Calculated properties

1. tetragonal Sc6CrS8 (I4/mmm, #139): DFT-r2SCAN compression modulus 94 GPa